| Compound | Space group | Case | Theory | E_form [eV] |
|---|---|---|---|---|
| Sc3Ga3Al2N8 | P-4 | neutral scandium antisite on the gallium site (ScGa) (site 2 of 2), 32-atom supercell, elemental reference states | PBEsol | -1.96 |
| In2AlN3 | P63mc | neutral aluminum antisite on the indium site (AlIn) (site 1 of 2), 48-atom supercell, elemental reference states | PET-OMat-S (machine-learned potential) | -2.95 |